DFT results

When GaAs in F-43m (in tension along [100], other stresses relaxed) is calculated with DFT (r2SCAN) (remark: on a coarse k-mesh that may miss the band edges), the band gap (at r2SCAN's highest stress) is 0.00 eV.
When ordered Ge-for-Si substitution (1 per 2 Si sites) in silicon in Fd3̄m (F4̄3m SiGe cell, zero net charge, [111] tensile loading, transverse and shear stresses relaxed) is calculated with DFT (r2SCAN) (remark: on a coarse k-mesh that may miss the band edges), the band gap (from the highest filled to the lowest empty level, so zero if the guest adds carriers, at r2SCAN's highest stress) is 0.00 eV.
We ran HSE06 on r2SCAN geometries on tetragonal zirconium dioxide in P4₂/nmc (tetragonal structure, in shear on (010) along [001], other stresses relaxed) (remark: on a coarse k-mesh that may miss the band edges) and found that its band gap (at r2SCAN's highest stress) is 5.72 eV.
We ran HSE06 on r2SCAN geometries on CeO2 in Fm-3m (fluorite-type structure, in shear on (111) along [11-2], other stresses relaxed) (remark: past the first instability in r2SCAN; on a coarse k-mesh that may miss the band edges) and found that its band gap (at r2SCAN's highest stress) is 3.23 eV.